Simulation summary

| Crystal | Case | Method | Remark | Result |
|---|---|---|---|---|
| low-density a-InGaZnO4 model with ρ = 4.75 g·cm⁻³ | In atom (neighbours O at 2.04 and 2.05 Å; nearest metal Zn at 3.19 Å; 2.96 Å from the defect) with the most spin in its sphere at an O vacancy holding one H (charge 0; as H on metal; the missing O was bonded to 2 In and 1 Ga; nearest metals Ga at 1.8 Å, In at 2.0 Å, In at 3.0 Å, Zn at 3.1 Å and In at 3.8 Å) | HSE06 on r2SCAN geometries | a learned potential made the glass; this form is never the stable one in HSE06 | integrated s spin density within the atom's PAW sphere 0.237 electrons; p spin population ρ_p inside the atom's PAW sphere 0.106 electrons; d component of the site-projected spin magnetisation (PAW sphere) 0.005 electrons |
| amorphous InZnO_x (In/Zn = 1/1) | O atom (neighbours Zn at 1.91 Å (which has 4 O), Zn at 2.06 Å (4 O), In at 2.10 Å (5 O), In at 2.27 Å (6 O); H at 2.20 Å; 2.2 Å from the defect) at interstitial H (charge 0; as H on metal; nearest metals Zn at 1.6 Å, Zn at 1.9 Å, In at 2.4 Å, Zn at 3.1 Å and Zn at 3.2 Å) | LAK on r2SCAN geometries | a learned potential made the glass; the structure isn't a minimum in HSE06; this form is never the stable one in HSE06 | integrated s spin density within the atom's PAW sphere 0.003 electrons; p spin population ρ_p inside the atom's PAW sphere 0.112 electrons |
| amorphous InGaO_x (In/Ga = 1/2) | In atom (neighbours O at 2.10, 2.11, 2.13, 2.26, 2.31 and 2.34 Å; nearest metal Ga at 3.09 Å; 4.88 Å from the defect) at an O vacancy (charge +1; the missing O was bonded to 3 Ga; nearest metals Ga at 1.9 Å, Ga at 2.0 Å, Ga at 2.5 Å, In at 3.2 Å and Ga at 3.3 Å) | LAK on r2SCAN geometries | a learned potential made the glass; it may ionize in a larger cell; this form is never the stable one in HSE06 | integrated s spin density within the atom's PAW sphere 0.003 electrons; p spin population ρ_p inside the atom's PAW sphere 0.001 electrons; d component of the site-projected spin magnetisation (PAW sphere) 0.000 electrons |
| Ga2O3 in the amorphous state | Ga atom (neighbours O at 1.89, 1.91, 2.05 and 2.13 Å; nearest metal Ga at 3.10 Å; 1.77 Å from the defect) with the most spin in its sphere at an O vacancy (charge +1; the missing O was bonded to 3 Ga; nearest metals Ga at 1.8 Å, Ga at 1.9 Å, Ga at 2.6 Å, Ga at 3.1 Å and Ga at 3.5 Å) | LAK on r2SCAN geometries | a learned potential made the glass; this form is never the stable one in HSE06 | integrated s spin density within the atom's PAW sphere 0.133 electrons; p spin population ρ_p inside the atom's PAW sphere 0.087 electrons; d component of the site-projected spin magnetisation (PAW sphere) 0.003 electrons |
| amorphous 2:3:1 indium-gallium-zinc oxide | O atom (neighbours Ga at 1.83 Å (which has 4 O), Ga at 1.84 Å (3 O), Zn at 1.96 Å (4 O); 2.39 Å from the defect) at an O vacancy (charge +1; the missing O was bonded to 2 In and 1 Ga; nearest metals Ga at 1.6 Å, In at 2.5 Å, In at 2.6 Å, Zn at 2.9 Å and Ga at 2.9 Å) | r²SCAN | a learned potential made the glass; this form is never the stable one in HSE06 | integrated s spin density within the atom's PAW sphere 0.010 electrons; p spin population ρ_p inside the atom's PAW sphere 0.042 electrons |
| amorphous 1:4:1 indium-gallium-zinc oxide | O atom (neighbours Ga at 1.89 Å (which has 4 O), Ga at 1.98 Å (4 O), In at 2.15 Å (5 O), In at 2.39 Å (6 O); 2.85 Å from the defect) at an O vacancy (charge +1; the missing O was bonded to 1 In, 2 Ga and 1 Zn; nearest metals Ga at 1.8 Å, In at 2.3 Å, Zn at 2.7 Å, Ga at 2.8 Å and Zn at 3.2 Å) | r²SCAN | a learned potential made the glass; this form is never the stable one in HSE06 | integrated s spin density within the atom's PAW sphere 0.010 electrons; p spin population ρ_p inside the atom's PAW sphere 0.064 electrons |
| amorphous InGaO_x (In/Ga = 2/1) | In atom (neighbours O at 2.09, 2.14, 2.18, 2.26 and 2.31 Å; nearest metal Ga at 3.18 Å; 2.24 Å from the defect) at an O vacancy (charge +1; the missing O was bonded to 2 In and 1 Ga; nearest metals Ga at 1.8 Å, In at 2.2 Å, In at 2.6 Å, In at 3.2 Å and In at 3.4 Å) | LAK on r2SCAN geometries | a learned potential made the glass; it may ionize in a larger cell; this form is never the stable one in HSE06 | integrated s spin density within the atom's PAW sphere 0.025 electrons; p spin population ρ_p inside the atom's PAW sphere 0.020 electrons; d component of the site-projected spin magnetisation (PAW sphere) 0.009 electrons |
| amorphous 3:2:1 indium-gallium-zinc oxide | O atom (neighbours Ga at 1.87 Å (which has 5 O), Ga at 2.00 Å (5 O), In at 2.25 Å (6 O); 2.87 Å from the defect) at an O vacancy holding one H (charge 0; as H on metal; the missing O was bonded to 1 In, 1 Ga and 1 Zn; nearest metals Ga at 1.9 Å, In at 2.0 Å, Zn at 2.3 Å, In at 2.8 Å and Ga at 3.0 Å) | LAK on r2SCAN geometries | a learned potential made the glass; it may ionize in a larger cell; this form is never the stable one in HSE06 | integrated s spin density within the atom's PAW sphere 0.005 electrons; p spin population ρ_p inside the atom's PAW sphere 0.036 electrons |